[r2SCAN] CdCe2N2Se2 (P42/nmc, #137): density = 6.57 g/cm³, energy above competing phases = 18 meV/atom, cohesive energy = 4.94 eV/atom
[r2SCAN+rVV10] Cl10Sn7Te2 (P1, #1): density = 4.41 g/cm³, energy above competing phases = 44 meV/atom, cohesive energy = 3.21 eV/atom
[r2SCAN] ordered Ge0.9375Si0.0625 (F-43m, #216): density = 5.13 g/cm³, energy above competing phases = 3 meV/atom, cohesive energy = 3.93 eV/atom
[r2SCAN] HBO2 (metaboric acid) (P21, #4): density = 2.61 g/cm³, energy above competing phases = 47 meV/atom, cohesive energy = 5.51 eV/atom; vs measured: HBO2 (metaborite, cubic, P-43n): density 2.47 g/cm³
[r2SCAN] Ru2S4Si (Fd-3m, #227): density = 5.05 g/cm³, energy above competing phases = 294 meV/atom, cohesive energy = 4.57 eV/atom
[r2SCAN] ordered ScGaTi2Ta0.25Nb0.75SbO12 (Cm, #8): density = 5.34 g/cm³, energy above competing phases = 37 meV/atom, cohesive energy = 6.12 eV/atom
[r2SCAN+rVV10] L12 ZrPt3 (Pm-3m): density = 17.45 g/cm³, energy above competing phases = 13 meV/atom, cohesive energy = 7.19 eV/atom, states at Fermi level = 0.106 per eV per atom
[rev-vdW-DF2] Hf2S (P63/mmc): density = 11.39 g/cm³, energy above competing phases = 78 meV/atom, states at Fermi level = 0.80 per eV per atom; vs measured: density 11 g/cm³ (x-ray)
[r2SCAN+D4] AsP (Cmc21): density = 4.06 g/cm³, energy above competing phases = 42 meV/atom
[r2SCAN] B3Pd16 (C2/c, #15): density = 10.91 g/cm³, energy above competing phases = 0 meV/atom, cohesive energy = 4.65 eV/atom, states at Fermi level = 0.33 per eV per atom
[r2SCAN+rVV10] Hg3In6P5S4 (I-4m2, #119): density = 5.59 g/cm³, energy above competing phases = 112 meV/atom, cohesive energy = 2.98 eV/atom, states at Fermi level = 0.18 per eV per atom
[r2SCAN+rVV10] F6NOSb (Pa-3, #205): density = 3.66 g/cm³, cohesive energy = 3.68 eV/atom
[r2SCAN] Al3SiSr (I4mm, #107): density = 3.08 g/cm³, energy above competing phases = 51 meV/atom, cohesive energy = 3.71 eV/atom, states at Fermi level = 0.33 per eV per atom
[r2SCAN+rVV10] InS2Y (R-3m, #166): density = 4.39 g/cm³, energy above competing phases = 65 meV/atom, cohesive energy = 4.91 eV/atom
[r2SCAN] Nb3Tc4Al2 (I4/mmm): density = 8.68 g/cm³, energy above competing phases = -12 meV/atom, cohesive energy = 6.19 eV/atom, states at Fermi level = 0.42 per eV per atom
[r2SCAN] B3Sc (P6/mmm, #191): density = 2.94 g/cm³, energy above competing phases = 319 meV/atom, cohesive energy = 6.01 eV/atom, states at Fermi level = 0.29 per eV per atom